Calculated properties

Compound; Space group; System; Functional; Remark; Result
amorphous Al2O3 with 7.2 OH per nm²; -; "reaction Mo(CO)6 → Mo(CO)5* + CO at a full inhibitor layer of methanesulfonic acid (bound by MeSO3H + OH* → CH3SO3* + H2O; 3.6 per nm²), less one molecule per cell,, 1.11 nm² cell"; rev-vdW-DF2//r²SCAN+rVV10; "not checked against measurements; from a constrained structure, not a true saddle; one patch of a glass that a learned potential made; the slab has a lower form"; "saddle-point energy relative to the isolated reactants 1.41 eV; activation barrier relative to the adsorbed state 1.93 eV"
isolated system of one neutral scandium atom and one neutral manganese atom; -; state: lowest found, energy reference: free atoms; scalar-relativistic Hartree-Fock; not checked against measurements; "energy relative to the separated atoms at R = 0.2 Å 9898.4 eV; energy relative to the separated atoms at R = 0.25 Å 6153.7 eV; energy relative to the separated atoms at R = 0.3 Å 3965.4 eV; energy relative to the separated atoms at R = 0.35 Å 2652.6 eV; energy relative to the separated atoms at R = 0.4 Å 1849.9 eV; energy relative to the separated atoms at R = 0.45 Å 1342.3 eV"
reduced-density amorphous InGaZnO₄ (ρ = 5.24 g cm⁻³); -; "O atom (bonded to 1 In, 1 Ga and 1 Zn; to 1 In, 1 Ga and 2 Zn without the defect; 3.37 Å from the defect) at interstitial H (charge -1; as a hydroxyl; nearest metals Ga at 2.5 Å, In at 2.6 Å, In at 2.9 Å, Ga at 2.9 Å and In at 3.0 Å)"; r2SCAN; "not checked against measurements; a learned potential made the glass; metals trap two of the electrons, and in HSE06 such forms are almost never as stable as charge +1; includes a lasting rearrangement of the glass; without the cell's charged background, about 0.2 eV higher per unit of positive charge; with the core hole its sign may differ"; "initial-state ΔBE(O 1s) vs. the O mean in the defect-free film -0.55 eV; O 1s binding energy shift in the initial-state approximation, relative to the same atom without the defect -0.40 eV"
amorphous indium zinc oxide (1:3 In:Zn) with one O replaced by F; -; fourfold oxygen site, bonds before substitution 1.95, 2.00 and 2.03 Å to Zn and 2.05 Å to In, ε_F at the CBM, ½F₂ and ½O₂ as references; HSE06; "a learned potential made the glass; not checked against measurements; one site in one model; includes a lasting rearrangement of the glass"; formation energy in charge state -1 2.05 eV
gas-phase ion-pair formation e⁻ + Mo(CO)2(PH3) → Mo(CO)(PH3)⁻ (rearranged) + CO⁺ + e⁻; -; -; CCSD(T)//ωB97X-D3(BJ); "not checked against measurements; some of this molecule's thresholds have a large triples correction"; thermodynamic threshold (T = 0 K) 14.18 eV
reaction Ti(CH3CH(CH3)O)2(NH)* → Ti(CH3CH(CH3)O)(NH)* + CH3CH(CH3)O* on N/Ti-terminated TiN(100); -; -; rev-vdW-DF2; this method missed its lab check; activation barrier relative to the adsorbed reactant 1.70 eV
gas-phase reaction Si(CH3)3(N(CH3)2) + SiF(OH)(OSiH3)2 → Si(CH3)3(OSiF(OSiH3)2) + HN(CH3)2; -; "second reactant: a molecular model of a silanol beside a fluoride; surface modeled: silica"; transition-state theory with Eckart tunneling on ωB97M-V//ωB97X-D3(BJ); not checked against measurements; "log₁₀[k_∞(100 °C)/(cm³ molec⁻¹ s⁻¹)] -20.5; log₁₀[k_∞(200 °C)/(cm³ molec⁻¹ s⁻¹)] -19.9; log₁₀[k_∞(300 °C)/(cm³ molec⁻¹ s⁻¹)] -19.5; log₁₀[k_∞(400 °C)/(cm³ molec⁻¹ s⁻¹)] -19.3"
B-for-Si substitution at the (114)[1-10] symmetric tilt grain boundary in WSi₂ with the C11b structure; -; replacing Si at the most compressed boundary site, coverage of one solute atom per 0.82 nm²; r2SCAN; not checked against measurements; energy of the segregated solute minus that of the solute on a substitutional site in bulk WSi₂ -0.88 eV
Al(C₂H₅)I(a) → Al(C₂H₅)(a) + I(a) on the Al-terminated (001) face of θ-CuAl₂; -; -; RPBE//rev-vdW-DF2; the saddle has no imaginary mode on a rigid slab; activation barrier relative to the adsorbed reactant 0.23 eV
gas-phase protolysis Ir(acac)(CO)2 + HN(CH3)2 → Ir(N(CH3)2)(CO)2 + Hacac; -; Hacac: acetylacetone (enol), acac: acetylacetonate; ωB97X-D3(BJ); -; "R_Ir–O (reacting bond in reactant 1) 2.04 Å; first-reactant Mayer bond order for the Ir–O bond that undergoes reaction 0.94; q_Hirshfeld(Ir) in the first reactant 0.09 e; R_H–N (reacting bond in reactant 2) 1.01 Å; Mayer's bond order for the reacting hydrogen-nitrogen bond in the second-listed reactant 0.98"
γ-indium monoselenide; -; Zn interstitial, chemical potentials referenced to the elemental phases; rev-vdW-DF2 with HSE06 band edges; "a lower state may be missing; not checked against measurements"; "formation energy (E_F = E_g/2) 1.00 eV; thermodynamically stable charge state at E_F = E_VBM + E_g/2 2 e"
zinc-blende GaP; F-43m; Cu on Ga's site; HSE06; this method missed its lab check on levels; "0–0 transition energy for electron capture starting from charge state -1 1.37 eV; Franck–Condon shift for electron capture at charge -1 0.16 eV; average vibrational quantum for electron capture by a centre of charge -1 32 meV; lower limit on the Huang–Rhys factor for electron capture by a center of charge -1 5.1; classical NMP barrier (e⁻ capture, initial charge state -1) 2.25 eV; E_em (radiative e⁻ capture, initial charge -1) 1.21 eV"